r2SCAN+rVV10 run on CrAlSe3 (chromium aluminum selenide) [P21/m], free-standing 2D crystal, 1 layer thick finished: cleaving energy = 0.24 J/m^2
LC-ωPBE run on Fr4Mg2Se3S [Cm] (remark: doubtful: it includes the strain energy of another functional's geometry) finished: Fr2MgS2–Fr2MgSe2 mixing energy (Ibam endmembers as reference) = 1.342 meV per atom
AM05 run on Mo2C (molybdenum carbide) [P-31m], Si_C center (site 1 of 2), sublattice concentration 1/9 (remark: doubtful: it includes the strain energy of another functional's geometry) finished: substitution energy E_sub = 2.88 eV
DFT-LDA run on Li2AgTlCl6 [R3], In substituting for Tl, 1 in 4 (remark: doubtful: it includes the strain energy of another functional's geometry) finished: substitution energy E_sub = -1.70 eV
DFT-LDA run on V2S3 [R-3c] finished: N(E) within ~0.2 eV of E_F = 0.486 states/eV per atom
HSE run on Pt-Cu compound Pt7Cu5 [Pmm2], Vac_Cu⁰ center (next to 6 Cu and 6 Pt), supercell of 36 atoms, under copper-rich conditions (remark: doubtful: it includes the strain energy of another functional's geometry) finished: ΔE_f = 1.23 eV
GGA-PBEsol run on Ti-Co-Al compound TiCo2Al5 [P2/m] finished: calculated band gap = 0.00 eV
GGA-PBEsol run on Al-Sn compound AlSn4, slab cut parallel to the (001) plane, ~13 Å thick, outermost Sn replaced by Pb finished: calculated band gap = 0.00 eV
GGA-PBEsol run on Sr-Ag-Al compound SrAg3Al2 [P6/mmm], La_Sr center, dopant: La, 16.7% finished: N(E) within ~0.4 eV of E_F = 0.469 states/eV per atom
optB88-vdW run on Mg-La-Sn compound MgLaSn [P4/nmm], (100) surface, 9.2 Å slab finished: N(E) within ~0.2 eV of E_F = 0.977 states/eV per atom
GGA-PBEsol run on Ag-Cu compound AgCu [Cmmm], (001) surface, 12.4 Å slab finished: calculated band gap = 0.00 eV
GGA-PBEsol run on Mn-Ir-Pt compound MnIrPt2 [P4/mmm], Mn_Ir⁰ center, supercell size: 32 atoms (remark: doubtful: the run may have ended in a false, metastable or unconverged electronic or spin state) finished: cell spin magnetic moment = 3.558 μB